At the r²SCAN level, NaAg₄ (P2₁/m) shows a formation energy of 0.0 eV/atom.